Computed values

Task: estimate the vdW-DF3-opt2 result for ramsdellite TiO2 in Pnma.
Answer: theoretical maximum bandgap in the neighbourhood of the Fermi energy 2.597 eV and theoretical ε(lowest unoccupied) − ε(highest occupied) 2.597 eV
Experimentally, TiO2 (phase not stated) has a band gap of 3.0 eV (298 K).

Task: estimate the HSE06 result for HgB4O7 in Pmn2_1.
Answer: theoretical maximum bandgap in the neighbourhood of the Fermi energy 4.167 eV and theoretical ε(lowest unoccupied) − ε(highest occupied) 3.578 eV

Task: estimate the HSE06 result for Al replacing Hg (site 2 of 2) in CdHg3Zn4Te8 in Pmm2 (substitution level 1/6).
Answer: theoretical maximum bandgap in the neighbourhood of the Fermi energy 1.043 eV and theoretical ε(lowest unoccupied) − ε(highest occupied) 0.000 eV

Task: estimate the HISS result for Hg replacing Cd in wurtzite-stannite Cu2CdGeS4 in Pmn2_1 (substitution level 1/4).
Answer: theoretical maximum bandgap in the neighbourhood of the Fermi energy 2.043 eV and theoretical ε(lowest unoccupied) − ε(highest occupied) 2.043 eV
When undoped Cu2CdGeS4 (orthorhombic, Pmn21) is measured, the band gap is 2.05 eV.